hydrogenated amorphous silicon carbon nitride (SiCN:H) with 39 at.% H (model composition Si<sub>36</sub>N<sub>22</sub>C<sub>28</sub>H<sub>54</sub>), reaction Si-N + H2S → Si-SH + H-N of one molecule with one Si-N bond, at one 1.81 Å bond picked as typical, with the attacked Si bonded to 1 H, 1 N and 2 C, and the leaving N to 3 Si at angles of 109° and 123° to the bond, with the molecule beside it, before it reacts | r2SCAN+rVV10 (remark: the glass is a bond-switching model) | Bader charge of the attacked Si: 2.76 e | Bader charge of the leaving N: -2.30 e | Bader charge of the molecule's S: 0.03 e | Bader charge of the transferred H: -0.01 e
4H-SiC (P63mc), Au on Si's site, on the hexagonal site of Si, net spin 2 μB at charge +1 and 3 μB at charge 0 | r2SCAN (remark: from an extrapolated curve; such barriers missed their lab check, and real ones can be far lower) | classical capture barrier from the configuration-coordinate curves (hole capture at charge 0): 0.01 eV